Computed values

- ordered Sn0.0625Si0.4375Ge0.5 (space group P3m1), neutral antisite tin on the silicon sublattice (site 1 of 3), 32-atom cell, from the pure elements: rev-vdW-DF2 (remark: doubtful: it includes the strain energy of another functional's geometry) formation energy 0.38 eV
- Mo2 S8 Sn1 W1 (space group P-6m2), neutral sulfur-site vacancy (site 1 of 4), 48-atom cell, from the pure elements: HSE06+D3(BJ) (remark: doubtful: it includes the strain energy of another functional's geometry) formation energy 4.47 eV